Simulation summary

- tetragonal (P42/nmc) Hf0.25Zr0.75O2 with La on 6.25% of the cation sites and compensating vacancies on 1.56% of the O sites, stress-free, one quasi-random Zr23Hf7La2O63 cell: r²SCAN+rVV10 mean La charge state from Bader partitioning, positive for electron loss 2.15 e, mean Zr charge state from Bader partitioning, positive for electron loss 2.69 e, mean Hf charge state from Bader partitioning, positive for electron loss 2.73 e, mean O charge state from Bader partitioning, positive for electron loss -1.35 e